First-principles data

1. hexagonal KLuO₂ (space group P6₃/mmc): MACE-MPA-0 (machine-learned potential) bulk modulus 86 GPa